Simulation summary

orthorhombic Ni1 Si2 Zr1 (Cmcm) by r2SCAN -> product of resistivity and electron mean free path along the least favourable axis 53.4 ×10⁻¹⁶ Ω m²